## orthorhombic disilicon dinitride oxide (Cmc2_1, no. 36), -1.2% biaxial strain in the (010) plane
DFT-PBEsol results
remark: doubtful
reciprocal of the direction-averaged inverse hole effective mass: 2.734 mₑ

## Al2B3N3P2 (Cm), at 5 GPa
DFT-PBE results
reciprocal of the direction-averaged inverse hole effective mass: 0.440 mₑ

## orthorhombic Sn3SiO8 (Immm, no. 71)
revPBE results
reciprocal of the direction-averaged inverse hole effective mass: 1.548 mₑ
Hill shear modulus: 75.28 GPa
polycrystalline Young's modulus (Hill): 195.7 GPa
νH: 0.300
polycrystalline P-wave velocity: 6.641 km/s

## KAgSiF6 (F-43m)
PBE+D3(BJ) results
remark: doubtful
reciprocal of the direction-averaged inverse hole effective mass: 5.259 mₑ

## monoclinic Na6SiWO8 (P2, no. 3)
DFT-PBEsol results
remark: doubtful
reciprocal of the direction-averaged inverse hole effective mass: 2.907 mₑ

## trigonal Ga3InS4 (P3m1, no. 156)
rVV10 results
reciprocal of the direction-averaged inverse hole effective mass: 0.282 mₑ
Hill shear modulus: 19.57 GPa
polycrystalline Young's modulus (Hill): 49.26 GPa
C11: 94.40 GPa
C12: 28.18 GPa

## rhombohedral GaFeBi2O6 (R3, no. 146)
PBE+U results
reciprocal of the direction-averaged inverse hole effective mass: 1.744 mₑ
highest spin moment of any atom: 4.139 Bohr magnetons

## RbKMg2F6 (Fm-3m)
PW91 results
remark: doubtful
reciprocal of the direction-averaged inverse hole effective mass: 2.512 mₑ